When MnInF3 [P-1] is calculated with r2SCAN+U+rVV10, the mean Bader atomic volume of manganese is 10.5 Å3, the mean Bader atomic volume of indium is 26.1 Å3 and the mean Bader atomic volume of fluorine is 14.5 Å3. We ran r²SCAN on Ca4Zr3TaN8 [No. 166] and found that its Re(ε) at 633 nm is 5.9 and its imaginary permittivity ε″ at 633 nm is 0.18.